rVV10 gives Sn$_{2}$ZrS$_{5}$Se (P3m1) a c$_{13}$ of 15.05 GPa, a c$_{33}$ of 36.03 GPa, a c$_{44}$ of 10.06 GPa and a Poisson's ratio (Hill) of 0.257. hybrid DFT (HSE06) predicts that NbV (Fd$\bar{3}$m) (lattice fixed to that of TaNb) (remark: doubtful; without LO-TO splitting) has an ω$_{max}$(Γ) of 187 cm⁻¹. PET-OMat-S (machine-learned potential) gives Mg2SeS (P-4m2) (2 + 2 superlattice) a mean κ$_{lat}$ (T = 300 K) of 12.45 W/(m K), a lattice thermal conductivity κ$_{⊥}$ (normal to c) at 300 K of 14.17 W/(m K), a lattice thermal conductivity in the c direction at 300 K of 9.001 W/(m K) and a Tr(κ$_{L}$)/3 at 300 K with zero isotopic mass variance of 13.04 W/(m K). SevenNet-l3i5 (machine-learned potential) gives SnZnSeO$_{6}$ (P312) (remark: without LO-TO splitting) an ω$_{max}$(Γ) of 638 cm⁻¹. hybrid DFT (HSE06) gives MgGeN$_{2}$ (R$\bar{3}$m) an average electron effective mass of 0.22 m_e. r²SCAN+rVV10 predicts that ordered NaMgSb$_{0.5}$As$_{0.5}$ (P4/nmm) (2/2 superlattice) has an average electron effective mass of 0.18 m_e. DFT (r2SCAN) predicts that AuPdZr$_{4}$ (P4/mmm) has an average DOS within approximately ±0.2 eV of the Fermi level of 0.533 states/eV per atom, a polarization-averaged intraband plasma energy of 3.749 eV, a free-carrier plasma energy in the ab plane of 4.056 eV, an intraband plasma frequency ω$_{p}$ (E ∥ c) of 3.045 eV, a direction-averaged resistivity scaling figure of merit (ρ$_{0λ}$) of 17.87 10⁻¹⁶ Ω m² and a basal-plane ρλ of 14.68 10⁻¹⁶ Ω m². PET-OMAD-S+D3(BJ) (machine-learned potential) predicts that PtZrHfS$_{6}$ (P3m1) has a bulk modulus of 57 GPa.